| Formula | Case | Theory | Remark | Mixing energy relative to isostructural SnPtS4 and SnPtSe4 sheets [meV/atom] |
|---|---|---|---|---|
| SnPtSe3S | sheet | DFT-PBE | doubtful: it includes the strain energy of another functional's geometry | 11.32 |
| Sn2Pt2Se7S | sheet | rev-vdW-DF2 | - | 5.469 |
| Sn2Pt2Se3S5 | ultrathin sheet | PET-OMAD-S (machine-learned potential) | - | 13.53 |
| SnPtSe2S2 | ultrathin sheet | revPBE | doubtful: it includes the strain energy of another functional's geometry | 21.29 |